Computed values

* Ga3BP4 (space group #115): DFT (LDA) bulk modulus 106 GPa
* Zr2Ir3Al2 (space group #166): optB88-vdW density of states within about 0.2 eV of the Fermi energy 0.276 states/eV per atom